DFT results

TaCp adsorbed on N-terminated ε-TaN(10-11) / rev-vdW-DF2 / smallest bond length between Ta of the adsorbate and N of the surface 2.03 Å / d$_{min}$(Ta_ads-Ta_surf) 2.85 Å / smallest bond length between C of the adsorbate and Ta of the surface 2.67 Å / maximum Ta–C bond distance in the adsorbate 2.42 Å / longest C-C bond length in the adsorbate 1.46 Å